Q: What does LAK on r²SCAN geometries give for a Zn atom (bonded to 4 O; 3.49 Å from the defect) at an O vacancy holding one H (charge +1; as H on metal; the missing O was bonded to 3 In and 1 Ga; nearest metals Ga at 1.9 Å, In at 2.3 Å, In at 2.4 Å, In at 2.5 Å and In at 3.0 Å) in low-density amorphous InGaZnO4 (5.53 g/cm³) (remark: such values missed their lab check; a learned potential made the glass)?
A: The ⁶⁷Zn C_Q is -25.0 MHz.

Task: estimate the transition-state theory on optB88-vdW//r²SCAN+rVV10 result for (dimethylamino)trimethylsilane adsorbed on (101) face of α-cristobalite (SiO2) bearing 4.9 OCH3 groups per square nanometer (supercell area 1.63 nm², p_gas = 10 Pa) (remark: not checked against measurements; a lower, reacted state exists).
Answer: log10 of the equilibrium fractional coverage by the intact molecule at 250 °C, ignoring reactions -8.2